Computed values

According to r²SCAN, a Rh dopant on a Si site (Rh_Si) in zirconium silicate (No. 141) (dopant: Rh, 25%) (remark: doubtful) has a calculated largest gap near EF of 0.885 eV. In the lab, undoped ZrSiO4 (body-centred tetragonal, I41/amd) shows a band gap of 6.5 eV (approximate).

According to r²SCAN, a Pb dopant on a Si site (Pb_Si) in chalcopyrite zinc silicon phosphide (No. 122) (1 in every 8 substituted) has a calculated largest gap near EF of 1.384 eV and a calculated energy gap between occupied and unoccupied states of 1.384 eV. Experimentally, undoped ZnSiP2 (I-42d) has a band gap of 2.08 eV (300 K, pseudodirect, reflectance spectra).